Computed values

[PBEsol] planar-constrained hexagonal h-AlN with 8.33% of the cations replaced by Sc, clamped to the wurtzite phase's (0001) plane at +1% biaxial strain, one quasi-random Al44Sc4N48 cell (remark: not checked against measurements): lattice constant a = 3.182 Å, lattice constant c = 4.365 Å
[r2SCAN+rVV10] hydroxylated α-cristobalite SiO₂(101) (single silanols, 4.9 OH/nm²), reaction O-Si(OEt)3* + H → O-Si(OEt)2(OCHMe)* + H2 (hydrogen abstraction by a radical; following O-H* + Si(OEt)4 → O-Si(OEt)3* + EtOH; the grafted Si is bonded to one O of the surface), 1.63 nm² cell (remark: not checked against measurements; no other adsorption site was searched): adsorption energy before reaction (negative if bound) = -0.02 eV
[CCSD(T)//ωB97X-D3(BJ)] protolytic elimination of CH₄ from Al(CH₃)₃ + CH₃OH to form Al(CH₃O)(CH₃)₂ in the gas phase: reaction enthalpy at 298 K = -147.7 kJ/mol
[B3LYP-D4/C-PCM] second intermediate in the aqueous cleavage of the Si-H bond of Si(AsH2)(SiH3)(OH)-H (a cluster model of silicon with arsenic) by F⁻, 3 further explicit waters, etchant at 1 mol/L, associative path; at this point: with the bond broken and a new group on the center: Si-H distance (bond to the leaving group) = 3.404 Å, Si-F distance (new bond) = 1.646 Å, angle between the new bond and the bond to the leaving group = 104 degrees
[rev-vdW-DF2] Ti(HBr)(NH)Br₃/TiN(100) with mixed N/Ti termination: Ti-N bond length within the adsorbate = 1.84 Å, N-H bond length within the adsorbate = 1.02 Å
[B3LYP-D4/C-PCM with 12 explicit outer waters] [MoCl₃(OH)₂(H₂O)]− in water, octahedral, triplet: mean bond length from Mo to Cl = 2.456 Å, mean bond length from Mo to hydroxide = 1.922 Å, mean bond length from Mo to water = 2.211 Å, number of hydrogen bonds donated to the outer waters = 3, number of hydrogen bonds accepted from the outer waters = 7
[B2GP-PLYP-D3(BJ)//ωB97X-D3(BJ)] gas-phase dissociation GaHEt → GaH + C2H5 (remark: not checked against measurements): bond dissociation energy at 0 K = 1.28 eV
[rev-vdW-DF2 with spin-orbit coupling] 5-layer stack of BN in Ab Ba Ac Cb Bc stacking, sites lettered from the bottom, anions in capitals (remark: not checked against measurements): mean electrostatic potential at layer 2's atoms minus layer 1's (from the bottom) = 30.7 mV, mean electrostatic potential at layer 3's atoms minus layer 2's (from the bottom) = 139.7 mV, mean electrostatic potential at layer 4's atoms minus layer 3's (from the bottom) = 138.0 mV, mean electrostatic potential at layer 5's atoms minus layer 4's (from the bottom) = -24.3 mV
[LC-ωPBE-D3(BJ)/SMD//B3LYP-D4] the aqueous oxidation of the Si-Si bond of Si(GeH3)2(OH)-SiH3 (a cluster model of SiGe) by HO2⁻, 3 further explicit waters, etchant at 1 mol/L, multistep oxidation (remark: this method missed its lab check): Gibbs energy barrier at 25 °C (largest rise from the reactants or any minimum reached first) = 72.6 kJ/mol, log10 of the Eyring rate per bond in s⁻¹ (25 °C, 1 mol/L of etchant) = 0.1
[rev-vdW-DF2 with HSE06 band edges] AlN, sodium incorporated on the aluminum sublattice, with the pure elements as reservoirs (remark: not converged with the cell's size; not checked against measurements): formation energy with Fermi level in mid gap = 5.44 eV, most stable charge with Fermi level in mid gap = -2 e
[scalar-relativistic CCSD(T)] an isolated pair of neutral Mg and Tc atoms, lowest electronic state found, head-on collision, by centre-of-mass energy (remark: not checked against measurements; less sure, as one determinant describes the pair poorly): distance of closest approach (at 100 eV) = 0.988 Å, distance of closest approach (at 300 eV) = 0.728 Å
[scalar-relativistic MP2] isolated neutral Na–Mo diatomic system, lowest electronic state found, head-on collision, by centre-of-mass energy (remark: not checked against measurements; less sure, as one determinant describes the pair poorly): distance of closest approach (at 1 eV) = 2.161 Å, distance of closest approach (at 3 eV) = 1.901 Å
[RPBE//PBE0-D3(BJ)] gas-phase reaction CH3NNH → CH3NN + H (remark: not checked against measurements): reaction enthalpy at 298 K = 248.0 kJ/mol
[rev-vdW-DF2] ZrAl₃ in I4/mmm, (110)-oriented surface, outer planes as cut: Al4/Al2Zr2/Al4/Al2Zr2 at depths of 0.0/1.4/2.8/4.3 Å, axes: 4.0 × 4.0 × 17.3 Å (remark: not checked against measurements): surface energy (at mid-range chemical potentials) = 1.42 J/m², surface energy (Al-poor limit) = 1.54 J/m², surface energy (Al-rich limit) = 1.30 J/m²
[RPBE] asymmetric 65° grain boundary (5 -2 11)/(-6 -1 9) in D022 Al3Ti (remark: not checked against measurements): grain boundary energy = 1.09 J/m²
[PBEsol on r2SCAN geometries] NiAl in Pm3̄m, substitutional V on the Ni sublattice at an anti-phase boundary on (110), with a shift of 1/2[1-11], after sliding sideways from the ideal structure (remark: not checked against measurements; this method finds another magnetic state): segregation energy (on the site nearest the fault plane, negative if bound) = -0.225 eV
[r2SCAN-D4//ωB97X-D3(BJ)] S⁻ + MoF⁺ ion-pair channel of gas-phase MoSF under electron impact (remark: not checked against measurements): thermochemical threshold energy at 0 K = 10.80 eV
[r2SCAN+rVV10] 2H-MoTe₂ in P6₃/mmc, antimony incorporated on the tellurium sublattice: Bader charge of the Sb atom (defect charge -1) = -0.19 e
[r2SCAN-D4//ωB97X-D3(BJ)] Te–O bond scission on electron attachment to gas-phase TeO giving Te⁻ and neutral O (remark: not checked against measurements): thermochemical threshold energy at 0 K = 2.03 eV
[r2SCAN] Si, substitutional tin dopant complexed with an interstitial hydrogen atom, charge -1, C3v symmetry: bond length H-Si (at the defect, 64-site cell, one k-point) = 1.612 Å, net spin moment = 0 μB
[r2SCAN] am-Ga₂O₃, O atom (neighbours Ga at 1.78 Å (which has 4 O), Ga at 1.78 Å (3 O); 3.3 Å from the defect) at an O vacancy (charge +1; the missing O was bonded to 4 Ga; nearest metals Ga at 1.7 Å, Ga at 2.1 Å, Ga at 2.2 Å, Ga at 2.3 Å and Ga at 3.3 Å) (remark: a learned potential made the glass; this form is never the stable one in HSE06): net s spin on the atom (in its PAW sphere) = 0.003 electrons, net p spin on the atom (in its PAW sphere) = 0.053 electrons
[B3LYP-D4/C-PCM] GeH₂(OH)-SnH₃ dissolved in water, before any attack on the bond shown by the dash: Ge-Sn distance (bond to the leaving group) = 2.619 Å
[r2SCAN+rVV10] TiI₄ adsorbed on hydroxylated monoclinic ZrO₂(1̄11) with 4.5 × 10¹⁴ bridging OH per cm², coverage 0.75 per nm², intact (remark: a bond of the surface opens): shortest bond from adsorbate I to surface Zr = 3.23 Å, shortest bond from adsorbate Ti to surface O = 1.91 Å, shortest hydrogen bond (O-H···I, from the surface's H to the acceptor) = 2.37 Å, largest change in I-Ti bond length on adsorption = 0.325 Å
[r2SCAN+rVV10] non-crystalline SiCN hydrogenated to 39 at.% H (cell formula Si₃₆N₂₂C₂₈H₅₄), reaction Si-C + H2S → Si-SH + H-C of one molecule with one Si-C bond, at one 1.89 Å bond picked for a low transition state and for a low product, with the attacked Si bonded to 1 H, 1 N and 2 C, and the leaving C to 1 H and 3 Si at angles of 90°, 110° and 146° to the bond, in the product (remark: the glass is a bond-switching model): Bader charge of the attacked Si = 2.80 e, Bader charge of the leaving C = -1.42 e, Bader charge of the molecule's S = -0.66 e, Bader charge of the transferred H = 0.01 e